Simulation summary

r²SCAN run on Zr₄GaAsN₂ (#187) finished: electrons per atom (filled shells, Zr 4d) = 2.8, band centre from the Fermi level (filled shells, Zr 4d) = -3.08 eV, electrons per atom (filled shells, Ga 4s) = 1.2, band centre from the Fermi level (filled shells, Ga 4s) = -6.24 eV, electrons per atom (filled shells, Ga 4p) = 2.2, band centre from the Fermi level (filled shells, Ga 4p) = -2.32 eV
r²SCAN run on Ba₃Rh₂Sn₄ (#12) finished: electrons per atom (filled shells, Sn 5p) = 3.2, band centre from the Fermi level (filled shells, Sn 5p) = -2.14 eV
r²SCAN run on YbIr₂Si₂ (#139) finished: electrons per atom (filled shells, Yb 5d) = 2.0, band centre from the Fermi level (filled shells, Yb 5d) = -4.37 eV, electrons per atom (filled shells, Yb 4f) = 13.6, band centre from the Fermi level (filled shells, Yb 4f) = -0.53 eV, electrons per atom (filled shells, Ir 5d) = 8.1, band centre from the Fermi level (filled shells, Ir 5d) = -3.75 eV
r²SCAN run on Sc₂Rh₅ZnSi₂ (#127) finished: electrons per atom (filled shells, Si 3p) = 2.8, band centre from the Fermi level (filled shells, Si 3p) = -4.72 eV
r2SCAN+rVV10 run on C₁₄H₂₀N₂S₂ (#2) finished: electrons per atom (filled shells, C 2p) = 2.9, band centre from the valence band top (filled shells, C 2p) = -5.05 eV, electrons per atom (filled shells, H 1s) = 0.7, band centre from the valence band top (filled shells, H 1s) = -5.45 eV, electrons per atom (filled shells, N 2p) = 3.2, band centre from the valence band top (filled shells, N 2p) = -4.81 eV
r2SCAN+rVV10 run on Y8AsP3Te3 (R-3m) finished: electrons per atom (filled shells, Y 4d) = 2.1, electrons per atom (filled shells, As 4s) = 1.5, band centre from the Fermi level (filled shells, As 4s) = -11.18 eV, electrons per atom (filled shells, As 4p) = 3.9, band centre from the Fermi level (filled shells, As 4p) = -3.06 eV, electrons per atom (filled shells, P 3p) = 3.9
r2SCAN+U run on Cs2UW3O12 (P2/m) finished: electrons per atom (filled shells, W 5d) = 3.0, band centre from the Fermi level (filled shells, W 5d) = -6.68 eV, electrons per atom (filled shells, O 2p) = 4.8, band centre from the Fermi level (filled shells, O 2p) = -5.04 eV
r²SCAN run on SrSiTeO₆ (#149) finished: electrons per atom (filled shells, Si 3p) = 0.8, band centre from the valence band top (filled shells, Si 3p) = -4.22 eV, electrons per atom (filled shells, Te 5s) = 0.7, band centre from the valence band top (filled shells, Te 5s) = -9.09 eV, electrons per atom (filled shells, Te 5p) = 1.3, band centre from the valence band top (filled shells, Te 5p) = -4.87 eV